HSE06 gives HfZrTiNi₄As₂P₂ in Pm, #6 (remark: doubtful: it includes the strain energy of another functional's geometry) an energy of mixing from HfZrTiNi4As4 and HfZrTiNi4P4 in the Pm structure of -13.26 meV/atom.